DFT results

CuAu-ordered Ga2PAs (P-4m2), on the lattice of Al2PAs
functional: HSE06@PBE
calculated lowest direct bandgap: 1.815 eV
lab value: GaP0.5As0.5 (alloy, F-43m): smallest direct gap 2.04 eV (polycrystal, 1e+17 carriers per cm³, 300 K, electroreflectance)

trigonal ordered In$_{0.75}$Ga$_{0.25}$Se$_{0.75}$S$_{0.25}$ (P3m1)
functional: PET-OMat-S+D3(BJ) (machine-learned potential)
elastic tensor component C$_{44}$: 9.85 GPa

rhombohedral KO$_3$Br (R3m), -1% (0001) biaxial strain
functional: DFT (PBE)
lattice strain Δd/d$_0$ of the (0001) planes: 1.100 %

2H-tungsten diselenide, under 1.5 GPa
functional: PBE+D3(BJ)
lowest ω$_{opt}$(Γ) (< 0 if imaginary): 30.88 cm-1
orientationally averaged electronic relative permittivity ε$_r$,∞: 13.53

BaCaZr2O6 (Imm2)
functional: DFT (PBE)
remark: doubtful: it includes the strain energy of another functional's geometry
energy relative to the Amm2 phase: -29.29 meV atom⁻¹

rhombohedral ZrTaCSi (R3m), under 4 GPa
functional: DFT (PBE)
average DOS within approximately ±0.2 eV of the Fermi level: 0.630 states/eV per atom
mean Fermi speed: 4.140 10⁵ m/s

orthorhombic Cr$_3$AlB$_4$ (Pmmm), ε = +3% along [010], all other strain components zero
functional: DFT (PBE)
calculated bandgap: 0.00 eV

VTe$_2$ (vanadium ditelluride), free-standing 2D crystal, using the MoTe$_2$ cell parameters
functional: DFT (PBEsol)
workfunction: 5.03 eV

orthorhombic WTiO$_4$ (Cmmm), +1% (010) biaxial strain
functional: DFT (PBE)
calculated bandgap: 0.00 eV

willemite-II silicon nitride (I$\bar{4}$3d), +3% [001] uniaxial strain
functional: GFN1-xTB (tight binding)
strain energy: 5.739 meV atom⁻¹
axial stress under uniaxial loading (tensile positive): 6.012 GPa

monoclinic Mg$_4$CdHgO$_6$ (P2/m)
functional: WC
remark: doubtful: it includes the strain energy of another functional's geometry
formation energy per atom: -2.01 eV atom⁻¹

trigonal CsNaSeO$_4$ (P$\bar{3}$m1)
functional: MACE-MPA-0+D3(BJ) (machine-learned potential)
elastic tensor component C$_{11}$: 41.63 GPa
elastic tensor component C$_{12}$: 25.41 GPa
elastic tensor component C$_{13}$: 6.40 GPa
elastic tensor component C$_{33}$: 89.50 GPa
elastic tensor component C$_{44}$: -1.99 GPa